Simulation summary

At the r2SCAN meta-GGA level, Rh₃Ti₅ in P4/mmm shows a CIELAB lightness of 80, an a* (CIELAB colour) of 0.00, a CIE 1976 b* coordinate of 8 and a CIELAB chroma C* of 8.

At the r2SCAN meta-GGA level, Ni6Zn2Ge in P-62m shows a CIELAB lightness of 79, an a* (CIELAB colour) of 0.00, a CIE 1976 b* coordinate of 7 and a CIELAB chroma C* of 7.

At the r2SCAN meta-GGA level, Al₆Au₈Pd in R-3 shows a CIELAB lightness of 87, an a* (CIELAB colour) of -1, a CIE 1976 b* coordinate of 1 and a CIELAB chroma C* of 2.

According to r2SCAN meta-GGA, ErGa₄V₂ in I4/mmm has a CIELAB lightness of 78, an a* (CIELAB colour) of -1, a CIE 1976 b* coordinate of -1 and a CIELAB chroma C* of 1.

At the r2SCAN meta-GGA level, Ag₃SrZn₂ in Cmcm shows a CIELAB lightness of 88, an a* (CIELAB colour) of -1, a CIE 1976 b* coordinate of 3 and a CIELAB chroma C* of 3.

According to r2SCAN meta-GGA, N₂PtRhSr₂ in Pmmm has a CIELAB lightness of 66, an a* (CIELAB colour) of 12, a CIE 1976 b* coordinate of -2 and a CIELAB chroma C* of 12.

According to r²SCAN+rVV10, GeP in R-3m has a CIELAB lightness of 67, an a* (CIELAB colour) of 0.00, a CIE 1976 b* coordinate of -3 and a CIELAB chroma C* of 3.

According to r2SCAN meta-GGA, La2ReOs2B5 in C2 has a CIELAB lightness of 74, an a* (CIELAB colour) of -1, a CIE 1976 b* coordinate of 3 and a CIELAB chroma C* of 3.